CaV4O11 (C2/m), (100) surface by DFT (r2SCAN) => ionization potential 8.65 eV